Calculated properties

According to r2SCAN, Mg at the Σ = 5 (310)[001] symmetric tilt grain boundary in bcc W (on W sites, solute coverage 3.15 atoms/nm²) has a closest Mg-W approach of 2.61 Å, a magnesium solute charge by Bader partitioning of 1.56 e and a solute-induced expansion normal to the boundary (relative to the clean boundary) of 0.03 Å.